Computed values

monoclinic hafnium dioxide, iridium at the hafnium position (IrHf), charge 0, spin 1/2, about C1 symmetry, nucleus: Ir with 6 O at 1.94 to 2.13 Å, part of the defect and with the most spin; DD-PBE0 on HSE06 geometries; integrated spin magnetization in the atom's Voronoi volume 0.741 electrons
a shorted capacitor of polar (Pca21) HfO2 (111) between Ru(0001) electrodes, 6 cation planes thick, hcp Ru strained to fit the film, abrupt single-domain model, polarization counted from cubic fluorite, with 1/2 N added for each outermost cation at its top interface, polarized away from the top interface; PBEsol on r2SCAN+rVV10 geometries (remark: not checked against measurements); Δ(E_CBM − E_F) at the top interface relative to the stoichiometric termination 0.34 eV
monolayer MoS2, with one top S in 16 missing, reaction WF6 → WF5* + F* (dissociative adsorption), 1.40 nm² cell; RPBE//r2SCAN+rVV10 (remark: not checked against measurements); energy of adsorption before reaction, with negative values for bound states 0.20 eV; energy change on going from the separated reactants to the product 1.69 eV
tetragonal SrTiO3 (I4/mcm), Ag on Ti's site, charge -1, spin 1, about C1 symmetry, nucleus: Ti with 6 O at 1.88 to 2.05 Å, 3.93 Å from the atom with the most spin, mean of 2 alike; PBEsol on HSE06 geometries (remark: not checked against measurements; some of the distortion may be the host's own); quadrupole coupling constant eQV_zz/h for titanium-47 -20.3 MHz
zinc-blende CdTe (F-43m), Ge on Cd's site, net spin 1 μB at charge +1 and 0 μB at charge 0; DD-r2SCAN + one-dimensional multiphonon theory with HSE06 coupling (remark: from an extrapolated curve; other routes probably dominate; such values missed their lab check badly, and real capture can be far faster); direct nonradiative multiphonon electron capture cross section at T = 300 K, initial charge state +1 7.1e-18 cm²
ScAl7N8 (Cm), Br on N's site, an ordered alloy, on the 2a site with 4 Al neighbours at a mean 1.94 Å; DD-RSH-CAM (remark: a further charge may be stable); maximum stable charge state 2 e
amorphous In-Ga-O with In:Ga = 1:2, O atom (of a hydroxyl; neighbours Ga at 1.91 Å (which has 5 O), Ga at 2.07 Å (5 O), In at 2.31 Å (6 O); H at 1.003 Å; 1.0 Å from the defect) at interstitial H (charge +1; as a hydroxyl; nearest metals Ga at 2.3 Å, Ga at 2.5 Å, Ga at 2.6 Å, In at 2.8 Å and In at 2.9 Å), 1 eV line broadening, absolute energy scale set by the measured peak of ZnO; r2SCAN with half a core hole (remark: such values missed their lab check; a learned potential made the glass); O K-edge XANES onset energy at σ = 0.25 Mb 534.68 eV; centre of gravity of the oxygen K-edge X-ray absorption spectrum over 528–548 eV 540.59 eV; location of the 1st of 2 maxima in the O K-edge absorption cross-section 538.6 eV; energy of the 2nd of 2 peaks in the O K-edge XANES 540.4 eV
4H-SiC (P63mc), Mg on Si's site next to O on C's site, 4H polytype, charge -1, spin 1/2, on the hexagonal site of C and the quasi-cubic site of Si, about Cs symmetry, nucleus: Mg with 1 O at 2.05 Å and 3 C at 2.07 to 2.10 Å, part of the defect, 3.42 Å from the atom with the most spin; r2SCAN on HSE06 geometries; ²⁵Mg quadrupolar coupling constant C_Q 13.6 MHz; integrated spin magnetization in the atom's Voronoi volume 0.002 electrons
bare GaAs(110), Cl atom (in Cl3Ti; bonded to Ti; one of 3 alike) of the adsorbed product of the step TiCl4 → TiCl3* + Cl*, coverage 0.74 per nm²; PBEsol ΔSCF on r2SCAN+rVV10 geometries (remark: its lab check passed, but had no case like this; the product may have lower forms; less sure, as electrons probably drifted into a level that the hole pulls down); Cl 2p3/2 binding energy (referenced to the vacuum level of the adsorbate-free surface, calibrated to one measured line) 204.29 eV
cubic Sc2O3 (Ia-3), N on O's site, net spin 1 μB at charge 0 and 0 μB at charge -1; DD-r2SCAN; E(−/0) - E_VBM 2.84 eV; E_CBM - E(−/0) 3.87 eV
diffusion of the pair of substitutional Ru and a vacancy on Rh sites along the Σ5 (310)[001] symmetric tilt grain boundary in CsCl-type RhAl; RPBE (remark: not checked against measurements); migration energy along [001] 2.27 eV; migration energy along [1-30] 4.30 eV; lowest activation energy for migration along the boundary minus that in the bulk -1.49 eV; migration barrier in the easiest direction minus the bulk's, plus the segregation energy -1.67 eV
cubic Y2O3 (Ia-3), Ge on Y's site next to Hf on Y's site, in its lowest form at each charge; DD-r2SCAN (remark: the supercell may bias an open shell's anisotropy; not checked against measurements); lowest principal value of the elastic dipole tensor for q = -1, E_F = E_VBM (positive = expansive) -6.7 eV; elastic dipole tensor, middle principal component, q = -1, E_F at VBM, positive if the defect expands the lattice 2.6 eV; P_1 in the -1 charge state for E_F = E_v (elastic dipole principal values ordered P_1 ≥ P_2 ≥ P_3, positive for dilatation of the crystal) 4.7 eV
amorphous 10:1:1 indium-gallium-zinc oxide, O atom (neighbours In at 2.06 Å (which has 5 O), In at 2.09 Å (6 O), In at 2.09 Å (6 O); 2.95 Å from the defect) at an O vacancy (charge 0; the missing O was bonded to 4 In; nearest metals In at 1.7 Å, In at 2.0 Å, In at 2.5 Å, In at 2.9 Å and Zn at 3.7 Å); DFT (r2SCAN) (remark: not checked against measurements; a learned potential made the glass; with the core hole its sign may differ); O 1s binding energy shift in the initial-state approximation, relative to the O mean in the pristine film -0.04 eV; initial-state O 1s core-level binding energy shift relative to the same atom in the defect-free structure 0.23 eV
cubic gold (Fm-3m, No. 225), Mo solute substituting for Au at the 60° dislocation with Burgers vector 1/2⟨110⟩, Burgers vector b = 1/2⟨110⟩, ξ = ⟨110⟩, glide on (111), linear defect density of 1 per 8.7 Å; DFT (PBEsol); Mo nearest-neighbour distance in bulk 2.84 angstrom; q_Löwdin(Mo), bulk -0.16 e; Hirshfeld magnetic moment of Mo in the bulk 0.86 Bohr magnetons
heterostructure of monolayer GaS on polar monolayer CuBiP2S6, commensurate √3×√3/1×1 stack, 30° relative rotation, matching strain applied to the polar layer, its dipole moment directed away from GaS, which faces its copper-free side; r2SCAN+rVV10 (remark: not checked against measurements); valence band maximum relative to the vacuum above (at 0.47 of the way from Γ to M in the supercell's folded zone) -6.272 eV; projected weight of the highest-energy valence band state on layer 1 from the bottom 78 %; projected weight of the highest-energy valence band state on layer 2 from the bottom 22 %; conduction band minimum relative to the vacuum above (at K in the supercell's folded zone) -4.000 eV; contribution of layer 1 from the bottom to the conduction band minimum 97 %; contribution of layer 2 from the bottom to the conduction band minimum 3 %
theta-Al2O3 (C2/m), vacancy of Al, on the Al site with 4 O neighbours at a mean 1.77 Å, net spin 2 μB at charge -1 and 1 μB at charge -2, in a metastable form at charge -2; DD-r2SCAN + one-dimensional multiphonon theory with HSE06 coupling (remark: from an extrapolated curve; other routes probably dominate; such values missed their lab check badly, and real capture can be far faster); hole capture cross-section σ_p at 300 K via direct multiphonon emission, defect charge q = -2 before capture 3.8e-19 cm²